F_i in low-density a-InGaZnO₄ (ρ = 5.53 g/cm³), -1 charge state, F as fluoride coordinated to Ga (2.01 Å) and In (2.26 Å) by r²SCAN (remark: a learned potential made the glass) => highest defect-mode frequency in the harmonic, fixed-host approximation 357 1/cm, Bader charge on that F atom -0.81 e